Computed values

compound	system	method	remark	result
the gas-phase dissociation SnH3(SiH3) → SnH3 + SiH3	-	B2GP-PLYP-D3(BJ)//ωB97X-D3(BJ)	not checked against measurements	BDE(0 K) 2.86 eV
wurtzite AlN with As on 4.17% of the anion sites	stress-free, Al48N46As2 cell, single domain	DFT (LDA)	the same calculation in r2SCAN+rVV10 missed its lab check	piezo coefficient d33 5.5 pm/V; piezo coefficient d31 -2.2 pm/V; piezo coefficient d15 -3.2 pm/V; d33,f piezo coefficient of a clamped thin film (c-axis direction) 4.25 pm/V
hydrogen-terminated silicon (100)-(2×1) with one hydrogen atom at each end of every dimer	band of the Si-B stretch of B bonded to two Cl and Si (mixed with the symmetric B-Cl stretch of Cl bonded to B; one mode per cell) at the reacting site after the step Si-H* + BCl3 → Si-BCl2* + HCl, A$_{cell}$ = 1.2 nm²	DFT-PBEsol	the product may have lower forms	average bond length for the stretching mode 2.006 Å
electron-attachment-induced cleavage of vapor-phase CClBr$_2$I into neutral CBr$_2$I and the atomic chlorine anion	-	r2SCAN-D4//ωB97X-D3(BJ)	not checked against measurements	thermochemical threshold E$_{th}$(0 K) -0.88 eV